r2SCAN predicts that MgZr2 (R-3m) has a surface energy of the most stable facet and termination of 0.93 J/m^2 and a work function Φ for the most stable facet and termination of 3.99 eV.